Crystal & Symmetry & Case & Theory & Remark & Result \\
\hline
Li$_{17}$Mn$_7$O$_{22}$(SeO$_3$) & No. 8 & - & r2SCAN+U & - & formation energy -2.07 eV per atom \\
CoSnF6 & R-3 & - & PBE & - & largest atomic moment 2.57 μB; magnetisation 0.00 T; lead of parallel spins over the best other order -4 meV per magnetic atom \\
Ra$_2$LaReO$_6$ & No. 225 & - & HSE06 & - & calculated band gap 0.79 eV \\
AgNiF3 & R-3c & - & r2SCAN linear response, mean field & - & mean-field Néel temperature by linear response 307 K \\
La$_2$Ni$_4$B$_5$ & No. 12 & no spin & PBE & - & volume 12.2 Å³ per atom \\
Cu$_2$NiO$_4$ & No. 2 & - & r2SCAN+U & - & magnetic moment 0.00 μB per atom \\
As$_4$S$_4$ (tetraarsenic tetrasulfide) & No. 15 & - & r2SCAN+D4 & - & lattice energy 119.0 kJ/mol \\
V$_2$CN & No. 166 & - & PBE & - & volume 8.9 Å³ per atom \\
Fe$_3$AsH & No. 166 & - & r2SCAN & - & calculated band gap 0.00 eV \\
Ca$_4$CoO$_5$ & No. 166 & - & r2SCAN+U & - & largest atomic moment 2.64 μB; magnetisation 0.00 T; lead of parallel spins over the best other order -22 meV per magnetic atom \\
Ti$_3$Cu$_4$ & No. 139 & - & r2SCAN & the magnetic order is undecided & magnetic moment 0.00 μB per atom \\
Sr2CoO3F & C2221 & - & r2SCAN & - & magnetic moment 0.00 μB per atom \\